Calculated properties

Cs2LiCrH6 (P-3m1) was studied in MS2, where its total magnetic moment per atom equals 0.30 Bohr magnetons per atom.